Within r2SCAN+D3(BJ), monoclinic C16H28CuN2O2 (C2/c) (-1.5% biaxial strain parallel to (100)) (remark: doubtful) is found to have a directionally averaged hole effective mass (harmonic mean) of 5.642 m0.